r2SCAN+D3(BJ) gives P-AuBr (under biaxial strain of +1.6% in the (001) plane) a calculated minimum direct energy gap of 1.910 eV.

HSE06@PBE predicts that CaH2 (P4_2/mnm, #136) has a calculated minimum direct energy gap of 4.119 eV.